DFT results

| Crystal | Space group | Case | Theory | Remark | Result |
|---|---|---|---|---|---|
| Ti7WSn2C4P2 | Aem2, no. 39 | pair in the far arrangement | HSE | - | average DOS within approximately ±0.4 eV of the Fermi level 0.328 states/eV per atom |
| RuCoAl2 | Pmm2 | neutral C interstitial, 24-atom cell | HSE | - | average DOS within approximately ±0.4 eV of the Fermi level 0.218 states/eV per atom |
| Au8Cu3 | C2/m | neutral Cu vacancy (next to 12 Au), 33-atom cell | r²SCAN+SOC | - | average DOS within approximately ±0.4 eV of the Fermi level 0.293 states/eV per atom |
| Ge2Si3C5 | - | P_Si (site 2 of 3) in a sheet, 1/12 substitution | r²SCAN+SOC | - | average DOS within approximately ±0.4 eV of the Fermi level 0.101 states/eV per atom |
| PtTe2 | P-3m1, no. 164 | S_Te, 1/18 substitution | r²SCAN | - | average DOS within approximately ±0.4 eV of the Fermi level 0.354 states/eV per atom |
| CaAg5F8 | I-4 | C substituting for F (2-fold site), 1 in 16 | HSE12s | - | average DOS within approximately ±0.4 eV of the Fermi level 0.139 states/eV per atom |
| WMo5Co7 | R3m, no. 160 | Nb_W, 1/4 substitution | GGA-PBEsol | - | average DOS within approximately ±0.4 eV of the Fermi level 1.168 states/eV per atom; spin polarization near the Fermi level -3.99 %; largest atomic spin magnetic moment 0.895 μ_B |
| Zr2Si | I4/mcm | Co substituting for Si, 1 in 8 | rVV10 | - | average DOS within approximately ±0.4 eV of the Fermi level 0.815 states/eV per atom |
| Nb6C3N | R3, no. 146 | neutral C_N, supercell of 40 atoms | HSE | - | average DOS within approximately ±0.4 eV of the Fermi level 0.373 states/eV per atom |
| Zr5Si3N | P63/mcm, no. 193 | - | rVV10 | - | average DOS within approximately ±0.4 eV of the Fermi level 0.447 states/eV per atom |
| MoNiAl10 | R-3, no. 148 | - | HSEsol | - | average DOS within approximately ±0.4 eV of the Fermi level 0.384 states/eV per atom |
| CaY6Se8 | Fm-3m, no. 225 | - | HSE | - | average DOS within approximately ±0.4 eV of the Fermi level 0.223 states/eV per atom; GH 43.03 GPa; polycrystalline Young's modulus (Hill) 107.5 GPa; elastic modulus C11 173.2 GPa; elastic modulus C12 20.61 GPa; elastic modulus C44 28.75 GPa |
| HfZrZn2Ga4 | I4/mmm, no. 139 | - | optB88-vdW | - | average DOS within approximately ±0.4 eV of the Fermi level 0.272 states/eV per atom |
| HfAu5Ag2 | Fmmm, no. 69 | - | vdW-DF-cx | - | average DOS within approximately ±0.4 eV of the Fermi level 0.339 states/eV per atom |
| TiCu3Zn4 | P4/mmm | Ag substituting for Cu (site 2 of 3), 1 in 12 | HISS | doubtful: the cells may be in different spin or electronic states, so their differences needn't come from the stated change | average DOS within approximately ±0.4 eV of the Fermi level 0.363 states/eV per atom |
| TlInTe | Cmc21 | - | LDA | - | average DOS within approximately ±0.4 eV of the Fermi level 0.247 states/eV per atom |